DFT results

crystal	space group	system	method	remark	result
amorphous In-Ga-Zn-O (In:Ga:Zn = 1:3:6)	-	Ga atom (bonded to 4 O; 3.52 Å from the defect) at an O vacancy holding two H (charge 0; as two H on metals; the missing O was bonded to 1 Ga and 3 Zn; nearest metals Zn at 2.0 Å, Zn at 2.1 Å, Ga at 2.6 Å, Zn at 2.8 Å and Zn at 3.3 Å)	r2SCAN meta-GGA	such values missed their lab check; a learned potential made the glass	nuclear quadrupole coupling constant C_Q of ⁷¹Ga -13.8 MHz; asymmetry parameter η of the electric field gradient tensor 0.36
H-passivated Si(100)-2×1 with each dimer atom bonded to one H	-	reaction Si-H* + MoO2Cl2 → Si-Cl* + MoHO2Cl at a full inhibitor layer of butylphosphonic acid (bound by BuPO3H2 + H* → PC4H10O3* + H2; 5.1 per nm²), less one molecule per cell,, 1.18 nm² slab cell, gas phase at 10 Pa	transition-state theory on r2SCAN+rVV10	not checked against measurements; with estimated vibrations	E_a for desorption of the gaseous product (Arrhenius, 400 °C) 1.23 eV; log10 of the pre-exponential factor for product desorption in s⁻¹ at 400 °C 16.7; decadic logarithm of the rate constant for release of the gaseous product from the surface in s⁻¹ at 400 °C 7.6
rutile TiO2 with 1 Si for Ti in 16 formula units	-	stress-free, space group Fmm2, the ideal rutile cell's axes a ≤ b	DFT (PBEsol)	the same calculation in PBEsol on the r2SCAN+rVV10 structure missed its lab check	electronic contribution to the permittivity along a 6.95; high-frequency relative permittivity ε_∞ in the b direction 6.95; high-frequency dielectric constant along c 8.38
amorphous InGaZnO4 with 6.9 OH per nm²	-	Zn atom (bonded to 2 O of the surface) of the adsorbed product of the step O-H* + O-ZnEt* → (O)2Zn* + C2H6 (earlier: ZnEt2 binds at O-H and loses Et as C2H6), coverage 0.86 per nm²	r2SCAN+rVV10	one small patch, and a learned potential made the glass; the surface is metastable, as it has a lower form; the product may have lower forms	shortest Zn–O bond length to the surface 1.80 angstrom; maximum Zn–O bond distance to the substrate 1.82 angstrom; vertical distance above the highest heavy atom of the adsorbate-free surface 0.5 angstrom
4H-SiC	P6_3mc	substitutional indium on the silicon site, 4H host, defect with net charge -1 on the hexagonal silicon lattice site	DFT (PBEsol)	from a small supercell, whose images affect the defect strongly	shortest In–C distance around In (×3) 2.10 angstrom; In–C bond-stretching force constant (3 nearest C neighbours) 11.1 eV/Å²; d(In–C) for the 4th nearest C atom 2.12 angstrom; k_stretch(In–C) for the 4th nearest C 10.1 eV/Å²
thermal ALD of iridium on the Ir(111) surface by sequential pulsing of (methylcyclopentadienyl)(1,5-cyclooctadiene)iridium(I) and N2H4	-	doses: 10 Pa for 2 s then 100 Pa for 10 s, with 5 s purges, cod: 1,5-cyclooctadiene	a mean-field microkinetic model on rev-vdW-DF2 (worse than guessing on published processes)	this model missed its lab check; the model has no sink for the precursor's carbon, so any that stays limits growth; self-limited growth; the cycles swing, perhaps falsely, and their mean is taken	net Ir atom uptake per ALD cycle at 400 °C 0.84 atoms/nm²
am-Ga2O3	-	Ga atom (bonded to 5 O; 3.27 Å from the defect) at an O vacancy (charge +2; the missing O was bonded to 3 Ga; nearest metals Ga at 2.2 Å, Ga at 2.3 Å, Ga at 2.7 Å, Ga at 3.3 Å and Ga at 3.8 Å)	r2SCAN meta-GGA	such values missed their lab check; a learned potential made the glass	nuclear quadrupole coupling constant C_Q of ⁷¹Ga 7.7 MHz; asymmetry parameter η of the electric field gradient tensor 0.60
gaseous HOCl⁺	-	doublet, cation of: hypochlorous acid	ωB97X-D3(BJ)	-	vibrational zero-point energy 0.358 eV
a Si dangling bond (backed by three O) with added H near the interface of SiO2 on Si(001) (model 2)	-	2.6 Å into the amorphous SiO2 from interface 1	HISS	one site in one model; its depth differs with its charge; a lower structure may be missing; the same calculation in HSE06 missed its lab check	energy gained on binding a free hydrogen atom when the Fermi level lies at the valence band maximum of silicon 4.26 eV
ML PtSe2/ML Ga2Se3 vdW heterostructure (Ga2Se3 in the polar α-In2Se3 phase)	-	1×1 PtSe2 overlayer on the sixfold side of a 1×1 polar layer strained to match it, polarization directed away from the overlayer	r2SCAN+rVV10	not checked against measurements	interlayer E_bind 18.26 meV/Å²; interlayer separation measured between the facing planes of atoms 3.100 angstrom; electrostatic potential jump across the slab, top minus bottom vacuum -1.451 V; net electron transfer from the polar layer into PtSe2 3.53 ×10¹² cm⁻²
hydroxylated monoclinic HfO2(-111), with 2.3 terminal OH and 2.3 bridging OH per nm², after adsorbing 6.1 HF per nm²	-	1.31 nm² cell	r2SCAN+rVV10	a rebuilt layer, which a real surface needn't reach; from a provisional projection	mean ICOHP of the intact Hf–O back bonds before modification, for surface Hf bonded to 1 F of the added atoms -4.40 eV; average Hf-O back-bond ICOHP after surface modification (unbroken bonds, surface Hf with 1 added F) -4.52 eV
Si substituting for Al at the Σ5 (310)[001] symmetric tilt grain boundary in θ-CuAl2	-	substituting for Al 3.5 Å from the boundary plane, one solute atom per 0.91 nm²	r2SCAN meta-GGA	not checked against measurements	segregation energy E_seg (zero: solute substituting in bulk CuAl2, negative: bound) -0.04 eV
thermal ABC-type ALD of Mo3Si (A = MoOCl4, B = Si2Cl6, C = H2) on Si-terminated Mo3Si(110)	-	doses: 10 Pa for 2 s then 100 Pa for 10 s then 100 Pa for 10 s, with 5 s purges	a mean-field microkinetic model on optB88-vdW//rev-vdW-DF2 (worse than guessing on published processes)	this model missed its lab check; some by-products' volatility is assumed; saturation is unsure, as dense layers rebuild the surface; etching; that may be false, as this functional puts deposition too far uphill; the amount may depend on the film's assumed reach; the cycles swing, perhaps falsely, and their mean is taken; etching may be this functional's error	net Mo atom uptake per ALD cycle at 400 °C -1.5 atoms/nm²; net Si atom uptake per ALD cycle at 400 °C -0.49 atoms/nm²
TaN	P-6m2	C trapped at a vacancy of N	PBEsol on rescaled r2SCAN geometries	not checked against measurements	log10 of the vacancy concentration per host atom required to trap 50% of the C at 100 °C -123.0; log10 of the vacancy concentration per host atom required to trap 50% of the C at 400 °C -67.9; log10 of the vacancy concentration per host atom required to trap 50% of the C at 800 °C -42.3
o-Hf0.5Zr0.5O2(100) on a-SiO2	-	Zr atom (bonded to 6 O at 2.00 to 2.73 Å; 1.8 Å from the defect's centre; 1.3 Å into the orthorhombic Hf0.5Zr0.5O2 from the interface) at an O vacancy (charge 0; 0.4 Å into the orthorhombic Hf0.5Zr0.5O2 from the interface) in a stack	HSE06 ΔSCF	atoms' shifts narrowly missed their lab check; one small model of the interface; the alloy is an ordered stand-in	defect-induced shift in the Zr 3d binding energy of the same atom -1.27 eV
gaseous Ti(NHMe)4	-	name: tetrakis(methylamido)titanium	ωB97M-V//ωB97X-D3(BJ)	not checked against measurements	IP_vert 8.02 eV; AIE 7.24 eV; EA (adiabatic) 0.33 eV; vertical electron detachment energy of the anion 0.85 eV
C_i at the C54-TiSi2(001)/TiN(111) CSL interface (Ti-terminated TiN)	-	one solute in every 1.38 nm², 7:19 surface cells coincident, 4.2° twist, TiN lattice strained by -3.1% and -3.6%, axes ordered from a (shortest) to c (longest)	DFT (PBEsol)	the same calculation in r2SCAN missed its lab check; an idealized interface, with no sites tried inside the TiN; the host has moments that may be an artifact; the interface was relaxed in a higher electronic state; the conductor would break within itself first	Rice-Wang change in work of separation per solute atom, solute on the TiN fracture surface (negative if embrittling) 0.62 eV
gaseous Os(OH)	-	name: hydroxoosmium	ωB97M-V//ωB97X-D3(BJ)	-	osmium 6s content of the orbital vacated by vertical electron removal 69 %; osmium 5d content of the orbital vacated by vertical electron removal 29 %; rms radius of the hole orbital for vertical ionization 1.6 angstrom
cyclo[CCH(O)CH2CH2CCHCH2CH]* → cyclo[CCH(O)CH2CH2CCHCHCH]* + H* on Rh(211)	-	-	harmonic transition-state theory on r2SCAN+rVV10//rev-vdW-DF2	the same calculation in rev-vdW-DF2 missed its lab check on barriers; the slab's lower magnetic state isn't used	log10(k_f/s⁻¹) at 200 °C 9.2; log10(k_f/s⁻¹) at 300 °C 9.8; log10(k_f/s⁻¹) at 400 °C 10.3; log10 of the reverse rate constant in s⁻¹ at 300 °C, per site at unit coverages 2.0
substitutional nitrogen impurity (N_O) in an amorphous oxide of In and Zn in the atomic ratio 2:1	-	O site, original bond lengths 2.09 Å (Zn) and 2.15, 2.17, 2.21 Å (In)	DD-PBE0	a learned potential made the glass; not checked against measurements, and a related check on crystals missed; one site in one model	E_c − ε(-1/+1) 0.49 eV; ε(-1/+1) − E_v 1.98 eV
AlN	-	substitutional arsenic on the nitrogen site, ground-state structure at each charge state q	r2SCAN meta-GGA	the spin is unsure; not checked against measurements	lowest eigenvalue of the elastic dipole tensor in charge state +2, with the Fermi level at the VBM (positive for lattice expansion) 14.0 eV; intermediate principal value of the force dipole tensor (elastic dipole, positive for dilation of the crystal) in the +2 charge state, E_F at the valence band top 21.2 eV; P_1 in the +2 charge state for E_F = E_v (elastic dipole principal values ordered P_1 ≥ P_2 ≥ P_3, positive for dilatation of the crystal) 28.0 eV
zinc-blende SiGe	F-43m	Ag on Si's site, an ordered alloy, in its lowest form at each charge	HSE06 hybrid DFT	the spin is unsure; not checked against measurements	relaxation volume in charge state -1 with the Fermi level at the valence band maximum 7.4 Å^3; relaxation volume of the defect with charge -1, electron chemical potential at the CBM 10.2 Å^3; lowest (most negative or least positive) strain derivative of the formation energy among defect orientations, (001) biaxial tension, charge state -1, Fermi level at the valence band maximum -87 meV/%; largest (most positive) strain derivative of the formation energy among defect orientations, (001) biaxial tension, charge state -1, Fermi level at the valence band maximum -32 meV/%; rate of change of the formation energy with uniaxial-stress tensile strain along [110], q = -1, Fermi energy at the valence band edge, lowest value over orientations -86 meV/%; max ∂E_form/∂ε for [110] uniaxial stress, tension positive, maximum taken over orientations, charge state q = -1, ε_F = VBM 2 meV/%
the gas-phase dissociative electron attachment e⁻ + MeCH=NH → CH3CNH + H⁻	-	parent molecule: ethanimine	CCSD(T)//ωB97X-D3(BJ)	not checked against measurements	thermochemical reaction threshold ΔE(0 K) 3.34 eV
gaseous IrBr(CO)	-	name: bromo(carbonyl)iridium	CCSD(T)//ωB97X-D3(BJ)	not checked against measurements	IP_vert 9.41 eV; AIE 8.96 eV; EA_vert 3.27 eV; EA (adiabatic) 3.43 eV; vertical electron detachment energy of the anion 3.52 eV